formula & space group & case & method & remark & result \\
\hline
HgK$_2$Cl$_4$ & C2/m & (010)-oriented surface, 4.2 Å film & HSE & - & mean nearest-neighbour (NN) spacing 2.651 angstrom; slab thickness between the outermost nuclei 3.713 angstrom; minimum nearest-neighbour distance 2.474 angstrom \\
AlTiN$_2$ & R-3m & (11-20)-oriented surface, 7.2 Å film & r²SCAN & - & mean nearest-neighbour (NN) spacing 1.985 angstrom; slab thickness between the outermost nuclei 5.678 angstrom; minimum nearest-neighbour distance 1.943 angstrom \\
Pt8Ge & I4/mmm & (100) surface, 8.3 Å film & r²SCAN & - & mean nearest-neighbour (NN) spacing 2.616 angstrom; slab thickness between the outermost nuclei 7.476 angstrom; minimum nearest-neighbour distance 2.459 angstrom \\
Au$_2$SrGe$_2$ & P4/nmm & (110)-oriented surface, 8.9 Å film & r²SCAN & - & mean nearest-neighbour (NN) spacing 2.713 angstrom; slab thickness between the outermost nuclei 7.285 angstrom; minimum nearest-neighbour distance 2.546 angstrom \\
Al$_3$CuZr$_3$Si$_2$ & P-62m & (10-10)-oriented surface, 11.6 Å film & r²SCAN & - & mean nearest-neighbour (NN) spacing 2.571 angstrom; slab thickness between the outermost nuclei 10.11 angstrom; minimum nearest-neighbour distance 2.467 angstrom \\
SnPd$_2$Pt$_2$ & - & (100) film, about 9 Å thick ({100} on the underlying tetragonal axes), with Co for the outermost Pd & GGA-PBEsol & - & mean nearest-neighbour (NN) spacing 2.614 angstrom; thickness between the outermost atoms 7.843 angstrom; nearest-neighbour distance from a substitution site to the rest of the slab 2.455 angstrom \\
InMg$_2$N & R-3m & (11-20)-oriented surface, 6.4 Å film & r²SCAN & - & mean nearest-neighbour (NN) spacing 2.244 angstrom; slab thickness between the outermost nuclei 4.572 angstrom; minimum nearest-neighbour distance 1.974 angstrom \\
NiSi2 & Fm-3m & (311) surface, 9.8 Å film & r²SCAN & - & mean nearest-neighbour (NN) spacing 2.286 angstrom; slab thickness between the outermost nuclei 8.747 angstrom; minimum nearest-neighbour distance 2.246 angstrom \\
ScYGe$_2$ & Pmc2$_1$ & (010)-oriented surface, 16.7 Å film & r²SCAN & - & mean nearest-neighbour (NN) spacing 2.726 angstrom; slab thickness between the outermost nuclei 15.52 angstrom; minimum nearest-neighbour distance 2.553 angstrom \\
Sn$_2$InAu$_8$ & C2/m & (001)-oriented surface, 6.4 Å film & GGA-PBEsol & - & mean nearest-neighbour (NN) spacing 2.771 angstrom; slab thickness between the outermost nuclei 5.230 angstrom; minimum nearest-neighbour distance 2.696 angstrom \\
Ga$_4$InPAs$_4$ & Imm2 & (100)-oriented surface, 8.1 Å film & r²SCAN & - & mean nearest-neighbour (NN) spacing 2.431 angstrom; slab thickness between the outermost nuclei 6.777 angstrom; minimum nearest-neighbour distance 2.335 angstrom \\
TiSe2 & Fd-3m & (001) surface, 7.5 Å film & r²SCAN & - & mean nearest-neighbour (NN) spacing 2.474 angstrom; slab thickness between the outermost nuclei 5.553 angstrom; minimum nearest-neighbour distance 2.430 angstrom \\
AlNi$_2$P & P2$_1$/c & (010)-oriented surface, 5.4 Å film & r²SCAN & - & mean nearest-neighbour (NN) spacing 2.234 angstrom; slab thickness between the outermost nuclei 5.072 angstrom; minimum nearest-neighbour distance 2.139 angstrom \\
Mn5Co2 & C2/c & (110) surface, 7.9 Å film & GGA-PBEsol & doubtful & mean nearest-neighbour (NN) spacing 2.348 angstrom; slab thickness between the outermost nuclei 7.487 angstrom; minimum nearest-neighbour distance 2.317 angstrom \\
WYN$_3$ & Pmc2$_1$ & (010)-oriented surface, 17.7 Å film & HSE & - & mean nearest-neighbour (NN) spacing 1.935 angstrom; slab thickness between the outermost nuclei 16.29 angstrom; minimum nearest-neighbour distance 1.790 angstrom \\
Pt$_3$GeBi$_5$ & - & (10-10) film, about 11 Å thick (on the ordered crystal's own axes), with Sb for the outermost Bi & GGA-PBEsol & - & mean nearest-neighbour (NN) spacing 2.599 angstrom; thickness between the outermost atoms 9.136 angstrom; nearest-neighbour distance from a substitution site to the rest of the slab 2.610 angstrom \\
Hf$_2$Cr$_2$C$_3$ & C2/m & (001)-oriented surface, 4.8 Å film & GGA-PBEsol & - & mean nearest-neighbour (NN) spacing 1.995 angstrom; slab thickness between the outermost nuclei 2.989 angstrom; minimum nearest-neighbour distance 1.847 angstrom \\
Cu2CdGeS3Te & Cm & (010) surface, 11.9 Å film & HSE & - & mean nearest-neighbour (NN) spacing 2.312 angstrom; slab thickness between the outermost nuclei 11.79 angstrom; minimum nearest-neighbour distance 2.138 angstrom \\
RhLa$_2$Se & R-3m & (11-20)-oriented surface, 4.1 Å film & r²SCAN & - & mean nearest-neighbour (NN) spacing 2.687 angstrom; slab thickness between the outermost nuclei 2.475 angstrom; minimum nearest-neighbour distance 2.593 angstrom \\
PtCaSi & P2$_1$/c & (010)-oriented surface, 8.6 Å film & r²SCAN & - & mean nearest-neighbour (NN) spacing 2.531 angstrom; slab thickness between the outermost nuclei 7.465 angstrom; minimum nearest-neighbour distance 2.290 angstrom \\
V5Cr4 & I4/mmm & (110) surface, 18.4 Å film & r²SCAN & - & mean nearest-neighbour (NN) spacing 2.463 angstrom; slab thickness between the outermost nuclei 16.32 angstrom; minimum nearest-neighbour distance 2.436 angstrom \\
CoTi$_4$ & I4/m & (100)-oriented surface, 10.5 Å film & r²SCAN & - & mean nearest-neighbour (NN) spacing 2.500 angstrom; slab thickness between the outermost nuclei 9.635 angstrom; minimum nearest-neighbour distance 2.410 angstrom \\
double perovskite TaAlCa$_2$O$_6$ & - & (010)-oriented surface, 8.1 Å film & HSE & - & mean nearest-neighbour (NN) spacing 1.949 angstrom; slab thickness between the outermost nuclei 7.369 angstrom; minimum nearest-neighbour distance 1.752 angstrom \\
PtV$_{11}$ & Immm & (001)-oriented surface, 6.2 Å film & r²SCAN & - & mean nearest-neighbour (NN) spacing 2.520 angstrom; slab thickness between the outermost nuclei 4.202 angstrom; minimum nearest-neighbour distance 2.450 angstrom \\
BaPdS2 & - & (110) film, about 11 Å thick, with Sr for the outermost Ba & GGA-PBEsol & - & mean nearest-neighbour (NN) spacing 2.509 angstrom; thickness between the outermost atoms 9.366 angstrom; nearest-neighbour distance from a substitution site to the rest of the slab 2.894 angstrom \\
GaRhSr & P4/nmm & (100)-oriented surface, 8.7 Å film & r²SCAN & - & mean nearest-neighbour (NN) spacing 2.664 angstrom; slab thickness between the outermost nuclei 6.873 angstrom; minimum nearest-neighbour distance 2.432 angstrom \\
NiPt$_3$Co$_2$ & P-3m1 & (0001)-oriented surface, 19.3 Å film & r²SCAN & - & mean nearest-neighbour (NN) spacing 2.576 angstrom; slab thickness between the outermost nuclei 17.26 angstrom; minimum nearest-neighbour distance 2.523 angstrom \\
NiAgCu2 & R3m & (11-20) surface, 6.6 Å film & GGA-PBEsol & - & mean nearest-neighbour (NN) spacing 2.441 angstrom; slab thickness between the outermost nuclei 5.912 angstrom; minimum nearest-neighbour distance 2.274 angstrom \\
KNOF$_2$ & Pnma & (100)-oriented surface, 10.3 Å film & r²SCAN & - & mean nearest-neighbour (NN) spacing 1.728 angstrom; slab thickness between the outermost nuclei 10.14 angstrom; minimum nearest-neighbour distance 1.129 angstrom \\
SrZnOTe & P63mc & (11-20) surface, 8.3 Å film & HSE & - & mean nearest-neighbour (NN) spacing 2.156 angstrom; slab thickness between the outermost nuclei 7.173 angstrom; minimum nearest-neighbour distance 1.836 angstrom \\
Pb$_3$Au & I-42m & (110)-oriented surface, 8.5 Å film & GGA-PBEsol & - & mean nearest-neighbour (NN) spacing 2.965 angstrom; slab thickness between the outermost nuclei 6.425 angstrom; minimum nearest-neighbour distance 2.925 angstrom \\
Ru2CoNi2Al3 & R3m & (11-20) surface, 8.2 Å film & r²SCAN & - & mean nearest-neighbour (NN) spacing 2.472 angstrom; slab thickness between the outermost nuclei 6.361 angstrom; minimum nearest-neighbour distance 2.421 angstrom \\